tetragonal Sb2SnZn (I-42d), uniaxially strained by -3% along [110]
functional: vdW-DF-C09
calculated bandgap energy: 0.0 eV
lab value: unstrained Sb2SnZn (chalcopyrite, I-42d): band gap 0.4 eV

VCuAl (P4/nmm)
functional: PBEsol
calculated bandgap energy: 0.0 eV

Ca2NI (P63/mmc), at 1 GPa
functional: HSE06
calculated bandgap energy: 3.4 eV

tetragonal HfO4Zr (I-4m2)
functional: PBEsol
calculated bandgap energy: 4.0 eV

rhombohedral AlGaNP (R3m), under 2 GPa pressure
functional: sX-LDA
calculated bandgap energy: 0.0 eV

orthorhombic CuNiPtRu (Pmmm)
functional: HSE06
calculated bandgap energy: 0.0 eV

trigonal HfSSe (P3m1), under 6 GPa pressure
functional: GW (G₀W₀@r2SCAN)
calculated bandgap energy: 0.8 eV

wurtzite BN, uniaxially strained by -1.2% along [1-100]
functional: B3LYP
calculated bandgap energy: 7.3 eV
lab value: unstrained BN (hexagonal, P63/mmc): band gap 6.4 eV (approximate)

half-Heusler PtSnZr, uniaxially strained by +1.5% along [001]
functional: DSH
calculated bandgap energy: 1.0 eV

BSe (R-3m), -0.8% biaxial strain in the (0001) plane
functional: HSE06+D3(BJ)
calculated bandgap energy: 2.6 eV

Ca2Co2BSi (Immm)
functional: TASK
calculated bandgap energy: 0.0 eV

cubic BRu3Zr (Pm-3m)
functional: r2SCAN+rVV10
calculated bandgap energy: 0.0 eV

cubic AlIrMgTi (F-43m), under biaxial strain of +2.4% in the (001) plane
functional: HSE06
calculated bandgap energy: 1.5 eV

BiSbTe2Br2 (Pm), on the lattice of BiSbTe2I2
functional: LDA
calculated bandgap energy: 1.0 eV

tetragonal Cu3Mo2NiTi6 (I4mm)
functional: HSEsol
calculated bandgap energy: 0.0 eV

triclinic STeTl (P1), under biaxial strain of +2.25% in the (001) plane
functional: MS1
calculated bandgap energy: 1.2 eV

tetragonal AuHf2Rh (P4/mmm)
functional: WC
calculated bandgap energy: 0.0 eV

tetragonal CaPd2Ti (P4/mmm), lattice fixed to that of CaTiNi2
functional: PBEsol+SOC
calculated bandgap energy: 0.0 eV

4H-CSi, under biaxial strain of -1.5% in the (11-20) plane
functional: GFN1-xTB (tight binding)
calculated bandgap energy: 2.3 eV
lab value: unstrained CSi (4H, P63mc): band gap 3.2 eV (298 K)

Ti2Te5S (Pm)
functional: rVV10
calculated bandgap energy: 0.0 eV

hexagonal AlHPRb (P63mc), under biaxial strain of +1.5% in the (0001) plane
functional: SCAN
calculated bandgap energy: 2.5 eV

cubic CoCu4Ta (F-43m)
functional: PBEsol
calculated bandgap energy: 0.0 eV

zinc-blende ZnS (F-43m), -2% biaxial strain in the (110) plane
functional: DD-PBE0
calculated bandgap energy: 3.4 eV
lab value: unstrained ZnS (sphalerite, F-43m): band gap 3.54 eV (298 K)

Na2PdClBr3 (Amm2)
functional: HSE06
calculated bandgap energy: 2.1 eV